Computed values

EAM (force field) run on Co6MoTi (space group P-6m2, hexagonal), under biaxial strain of -2.4% in the (0001) plane finished: energy difference ΔE with respect to the unstrained lattice = 14.68 meV/atom, direction-averaged in-plane stress σ_ip (positive for tension) = -8.411 GPa
PET-OMat-S (machine-learned potential) run on CaTiCd4Sb4 (space group P2/m), +1.2% uniaxial strain along [010] finished: energy difference ΔE with respect to the unstrained lattice = 0.354 meV/atom, axial stress under uniaxial loading (tensile positive) = 0.294 GPa
r²SCAN run on ZrHfPb2O6 (space group I4mm, tetragonal), under biaxial strain of +2% in the (110) plane finished: energy difference ΔE with respect to the unstrained lattice = 8.588 meV/atom, direction-averaged in-plane stress σ_ip (positive for tension) = 4.736 GPa
MACE-MPA-0 (machine-learned potential) run on AlIn2AsSb2 (space group P3m1, trigonal), under biaxial strain of +0.8% in the (0001) plane finished: energy difference ΔE with respect to the unstrained lattice = 1.121 meV/atom, direction-averaged in-plane stress σ_ip (positive for tension) = 0.704 GPa
GGA-PBE run on Li4InVO6 (space group Cm), -0.5% biaxial strain in the (001) plane finished: energy difference ΔE with respect to the unstrained lattice = 0.173 meV/atom, direction-averaged in-plane stress σ_ip (positive for tension) = -0.444 GPa
GGA-PBEsol run on Ag2BaS2 (space group P-3m1, trigonal), (10-10) in-plane biaxial strain of +3%, no out-of-plane cell relaxation finished: energy difference ΔE with respect to the unstrained lattice = 17.24 meV/atom, direction-averaged in-plane stress σ_ip (positive for tension) = 3.729 GPa
EAM (force field) run on hexagonal Mg2Ni (space group P6222), +2.4% biaxial strain in the (10-10) plane, other dimensions held finished: energy difference ΔE with respect to the unstrained lattice = 8.139 meV/atom, direction-averaged in-plane stress σ_ip (positive for tension) = 2.636 GPa
PET-OMat-S (machine-learned potential) run on Ag12Sn3Sb (space group Pmm2), +1% uniaxial strain along [100] finished: energy difference ΔE with respect to the unstrained lattice = 0.302 meV/atom, axial stress under uniaxial loading (tensile positive) = 0.477 GPa
PET-OMAD-S (machine-learned potential) run on GeSi7C8 (space group P3m1), -0.75% uniaxial strain along [0001] finished: energy difference ΔE with respect to the unstrained lattice = 0.931 meV/atom, axial stress under uniaxial loading (tensile positive) = -3.795 GPa
PBE+D3(BJ) run on ordered Ge0.5Si0.5C (space group P-6m2, hexagonal), under biaxial strain of -0.75% in the (0001) plane finished: energy difference ΔE with respect to the unstrained lattice = 3.377 meV/atom, direction-averaged in-plane stress σ_ip (positive for tension) = -5.002 GPa
PBEsol+D3 run on CdZnSe2 (space group R3m), +3% biaxial strain in the (0001) plane finished: energy difference ΔE with respect to the unstrained lattice = 12.99 meV/atom, direction-averaged in-plane stress σ_ip (positive for tension) = 2.686 GPa
PBE+D3 run on CuAu-ordered Al0.5Ga0.5As (space group P-4m2, tetragonal), under biaxial strain of -1.5% in the (110) plane finished: energy difference ΔE with respect to the unstrained lattice = 3.675 meV/atom, direction-averaged in-plane stress σ_ip (positive for tension) = -1.713 GPa